{"formula": "amorphous InGaZnO₄ with a low mass density of 5.53 g cm⁻³", "case": "O atom (neighbours Ga at 1.83 Å (which has 5 O), In at 2.11 Å (6 O), In at 2.13 Å (5 O)), pristine, quenched model 2, 1 eV broadening, energies calibrated against the measured ZnO peak", "xc": "r²SCAN with a full core hole", "remark": "such values missed their lab check; a learned potential made the glass", "onset of the O K-edge absorption (where the cross-section reaches 0.25 Mb) [eV]": 531.76, "centroid of the O K-edge absorption (over 528 to 548 eV) [eV]": 538.56, "peak energy of the O K-edge absorption (1st of 4 peaks) [eV]": 533.7, "peak energy of the O K-edge absorption (2nd of 4 peaks) [eV]": 537.2, "peak energy of the O K-edge absorption (3rd of 4 peaks) [eV]": 539.7, "peak energy of the O K-edge absorption (4th of 4 peaks) [eV]": 544.9}